Crystal; Symmetry; Case; Functional; Remark; Formation energy at -2% (001) biaxial strain relative to the unstrained crystal, q = 0 [meV]
wurtzite AlN; P63mc; Hf on Al's site next to Hf on Al's site, in its lowest form at each charge; DFT-HSE06; "the spin is unsure; it may have changed its form; not checked against measurements"; 902